Simulation summary

PBEsol on HSE06 bands+SOC predicts that ordered Cd$_{0.5}$Zn$_{0.5}$S in P$\bar{4}$m2 has a basal-plane hole mobility at 300 K of 43.69 cm²/Vs, a hole mobility along the c axis at 300 K of 39.52 cm²/Vs, a hole mobility along the stress direction at 300 K of 39.52 cm²/Vs and an average hole mobility perpendicular to the stress at 300 K of 43.69 cm²/Vs.
As measured, AlN (wurtzite, P63mc) has a hole mobility of 14 cm²/(V s) (highest value) and a hole mobility of 14 cm²/(V s) (300 K, intrinsic). PBEsol on HSE06 bands+SOC predicts that AlN in P42/mnm has a basal-plane hole mobility at 300 K of 87.18 cm²/Vs, a hole mobility along the c axis at 300 K of 34.90 cm²/Vs, a hole mobility along the stress direction at 300 K of 87.18 cm²/Vs and an average hole mobility perpendicular to the stress at 300 K of 61.04 cm²/Vs.
PBEsol on HSE06 bands+SOC gives ordered W$_{0.5}$Mo$_{0.5}$S$_{1.5}$Se$_{0.5}$ in P3m1 a basal-plane hole mobility at 300 K of 404.0 cm²/Vs, a hole mobility along the c axis at 300 K of 192.9 cm²/Vs, a hole mobility along the stress direction at 300 K of 192.9 cm²/Vs and an average hole mobility perpendicular to the stress at 300 K of 404.0 cm²/Vs.
PBEsol on HSE06 bands+SOC predicts that InAl$_{2}$P$_{3}$ in P3m1 has a basal-plane hole mobility at 300 K of 153.2 cm²/Vs, a hole mobility along the c axis at 300 K of 19.68 cm²/Vs, a mean mobility of holes parallel to the strained plane at 300 K of 153.2 cm²/Vs and a hole mobility perpendicular to the strained plane at 300 K of 19.68 cm²/Vs.
PBEsol on HSE06 bands+SOC gives Sc$_{2}$O$_{2}$Se in P$\bar{3}$m1 a basal-plane hole mobility at 300 K of 90.91 cm²/Vs, a hole mobility along the c axis at 300 K of 11.49 cm²/Vs, a hole mobility along the stress direction at 300 K of 11.49 cm²/Vs and an average hole mobility perpendicular to the stress at 300 K of 90.91 cm²/Vs.
PBEsol on HSE06 bands+SOC predicts that ordered Mg$_{0.5}$Zn$_{0.5}$Se$_{0.5}$Te$_{0.5}$ in R3m (remark: doubtful) has a basal-plane hole mobility at 300 K of 156.3 cm²/Vs, a hole mobility along the c axis at 300 K of 12.40 cm²/Vs, a mean mobility of holes parallel to the strained plane at 300 K of 156.3 cm²/Vs and a hole mobility perpendicular to the strained plane at 300 K of 12.40 cm²/Vs.
PBEsol on HSE06 bands+SOC predicts that B$_{4}$PAsSb$_{2}$ in I$\bar{4}$2m (remark: doubtful) has a basal-plane hole mobility at 300 K of 4297 cm²/Vs, a hole mobility along the c axis at 300 K of 4545 cm²/Vs, a mean mobility of holes parallel to the strained plane at 300 K of 4297 cm²/Vs and a hole mobility perpendicular to the strained plane at 300 K of 4545 cm²/Vs.
PBEsol on HSE06 bands+SOC predicts that ZnSiN$_{2}$ in I$\bar{4}$2d has a basal-plane hole mobility at 300 K of 46.11 cm²/Vs, a hole mobility along the c axis at 300 K of 42.76 cm²/Vs, a mean mobility of holes parallel to the strained plane at 300 K of 46.11 cm²/Vs and a hole mobility perpendicular to the strained plane at 300 K of 42.76 cm²/Vs.